{"formula": "ScSb2S4Br", "sg": "C2/m", "xc": "HSEsol", "calculated band gap [eV]": 1.9}
{"formula": "orthorhombic ordered TaAs₀.₅P₀.₅", "sg": "Pmc2₁, orthorhombic", "case": "at the lattice parameters of Mo₂AsP", "xc": "r²SCAN", "calculated band gap [eV]": 0.0}